compound, space group, method, remark, result
Ge1 Ti1 V6 (211), Pm3̄, r2SCAN, -, work function 3.90 eV
Pd3 S2, R32, "phonons alone in r²SCAN, at 300 K", -, "mean free path of electrons at 300 K in r2SCAN, with any correction for spin-orbit coupling 7.1 nm; phonon-limited resistivity at 300 K 33.39 μΩ cm"
C4 Ga1 V6, Cmcm, "phonons alone in PBEsol, at 300 K", -, mean free path of electrons at 300 K 4.2 nm
Hf1 Mg1 O3 (011̄5), R3c, r2SCAN, -, surface energy 1.90 J/m²
Ga2 O6 Sr3, I4/mmm, r2SCAN, -, static dielectric constant 15.5
CuMn2(PO4)2, P-1, r²SCAN+U, without scattering by spins, lattice thermal conductivity along a at 300 K by the Boltzmann equation in r2SCAN+U 7.84 W/(m K); lattice thermal conductivity along b at 300 K by the Boltzmann equation in r2SCAN+U 7.16 W/(m K); lattice thermal conductivity along c at 300 K by the Boltzmann equation in r2SCAN+U 6.51 W/(m K); lattice thermal conductivity in its best direction at 300 K by the Boltzmann equation in r2SCAN+U 8.38 W/(m K); mean lattice thermal conductivity with one isotope of each element at 300 K by the Boltzmann equation in r2SCAN+U 6.97 W/(m K)
Al2 Ca2 O5, Ima2, r2SCAN, -, static dielectric constant 11.5
Dy1 Ga1 Ni2, Pmma, r2SCAN, -, shear modulus 52 GPa; Young's modulus 135 GPa